[r2SCAN meta-GGA] ordered Zn0.5Cd0.5As2 (space group F222): average volume per atom = 23.4 Å³/atom
[HSE06 hybrid DFT] MgPt5P (space group P4/mmm), As substituting for P, 1 in 4: average DOS within approximately ±0.4 eV of the Fermi level = 0.307 states/eV per atom
[r2SCAN meta-GGA] K4Sb2Zn (space group R-3m), (11-20) surface, t_film = 5.9 Å: calculated Eg = 1.06 eV
[r2SCAN+SOC] BMg2Pt6 (space group P4/mmm), neutral Pt self-interstitial, 36-atom supercell, elemental reference states: E_f = 2.18 eV
[r2SCAN meta-GGA] La2PoS2 (space group P-3m1), Bi substitutional on Po, 16.7% Bi substitution: unit-cell parameter a = 4.753 Å, lattice parameter c = 8.018 Å, mean distance between the dopant and its 6 nearest neighbours = 3.512 Å, lattice volume change on a per-atom basis = 0.207 %
[HSEsol] AgAl15Ni2Ti3 (space group Cm): calculated Eg = 0.00 eV
[r2SCAN meta-GGA] Ir2Mg2Sr (space group I4/mmm), (100) surface, t_film = 13.1 Å: work function = 3.71 eV
[r2SCAN+rVV10] BaN3W (space group P1), S substitutional on N (site 5 of 6), substitution level 1/18: substitution energy = 0.37 eV
[HSE06 hybrid DFT] Ba3Hf3AsP5 (space group Cm): enthalpy of formation = -1.27 eV/atom
[MACE-MPA-0 (machine-learned potential)] In2SbTe (space group P4/mmm): arithmetic mean of the Voigt and Reuss shear moduli = 20.91 GPa, Hill-averaged Young's modulus = 54.66 GPa, C11 = 69.51 GPa, C12 = 46.29 GPa, C13 = 23.09 GPa, C33 = 101.9 GPa
[MACE-MPA-0 (machine-learned potential)] B-O5Ta2, Ce substitutional on Ta, substitution level 1/12: substitution energy = 0.40 eV
[HSE06 hybrid DFT] YAlCO (space group P63mc), (11-20) surface, 8.6 Å film: calculated min. direct gap = 2.048 eV
[r2SCAN meta-GGA] AgAl2Co (space group Cmme): average DOS within approximately ±0.4 eV of the Fermi level = 0.172 states/eV per atom
[PET-OMat-S (machine-learned potential)] ordered MnSi0.25Ge0.75 (space group R3): E_mix (ref. MnSi and MnGe, both P213) = 29.12 meV atom⁻¹
[DFT (PBEsol)] tetrataenite (FeNi), Al substitutional on Fe, substitution level 1/16: average DOS within approximately ±0.4 eV of the Fermi level = 0.798 states/eV per atom, spin polarisation of the electronic states near the Fermi level = -27.89 %, total spin magnetic moment of the cell = 47.57 Bohr magnetons, largest single-site spin moment (m_max) = 2.562 Bohr magnetons
[r2SCAN meta-GGA] HfSi2Ta2 (space group P4/mbm), neutral Si on the Hf site, supercell of 40 atoms: average DOS within approximately ±0.4 eV of the Fermi level = 0.298 states/eV per atom
[HLE17] Ba2CaMoO6 (space group C2/m), (010) surface, 8.8 Å film: electron affinity = 4.60 eV
[r2SCAN meta-GGA] Pb7S5SeTe (space group Cm), neutral interstitial Cu, supercell of 42 atoms: maximum change in position of a host atom = 0.248 Å
[SevenNet-l3i5 (machine-learned potential)] YTiCu5Pd (space group Pmm2): average volume per atom = 15.1 Å³/atom
[HSE06 hybrid DFT] O16Sn7Ti (space group C2): enthalpy of formation = -1.89 eV/atom
[r2SCAN meta-GGA] Br2ClHK4 (space group P2/m), O substitutional on Cl, substitution level 1/4 (remark: doubtful: differences from other cells or methods may come from unequal k-meshes, smearings or other settings): largest single-site spin moment (m_max) = 0.968 Bohr magnetons
[DFT-LDA] Bi2Sc6Zn (space group P-62m), neutral interstitial H, 27-atom supercell, elemental reference states (remark: doubtful: it includes the strain energy of another functional's geometry): E_f = -1.36 eV
[r2SCAN+rVV10] RuSc2Zn4 (space group P4/nmm), Cu substitutional on Zn, substitution level 1/16: average DOS within approximately ±0.4 eV of the Fermi level = 0.367 states/eV per atom
[vdW-DF3-opt2] Al3CoTa2 (space group R-3m): average DOS within approximately ±0.4 eV of the Fermi level = 0.765 states/eV per atom
[PBE0] Li2MgSnS4 (space group Pc): calculated Eg = 4.41 eV
[r2SCAN meta-GGA] Fe12GaGe3 (space group Imm2): magnetic moment = 1.81 μ_B/atom
[r2SCAN0] ilmenite-type GeO3Zn: calculated widest band gap in the vicinity of the Fermi level = 5.628 eV, calculated ε(lowest unoccupied) − ε(highest occupied) = 5.628 eV
[DFT (PBEsol)] STi (space group P6_3/mmc), (11-20) surface, t_film = 14.4 Å: average DOS within approximately ±0.2 eV of the Fermi level = 0.713 states/eV per atom
[r2SCAN meta-GGA] AsMnSe4, nanosheet: work function = 5.54 eV
[mBEEF] Ba2Bi2Sn (space group Immm), (001) surface, t_film = 10.2 Å: average DOS within approximately ±0.2 eV of the Fermi level = 0.608 states/eV per atom
[HISS] CuNbO3 (space group P-1), (010) surface, t_film = 4.5 Å: ionization potential (IP) = 6.92 eV
[r2SCAN meta-GGA] Cl2Mn2S (space group C2/m), Cr substitutional on Mn, substitution level 1/12: total spin magnetic moment of the cell = 1 Bohr magnetons, largest single-site spin moment (m_max) = 4.472 Bohr magnetons